hcp tin, under 4.5 GPa by PBE -> near-Fermi-level density of states (DOS, window half-width ≈ 0.2 eV) 0.490 states/eV per atom
Al3GaB2N6 (P1) by PBEsol -> calculated direct gap Eg,dir 4.415 eV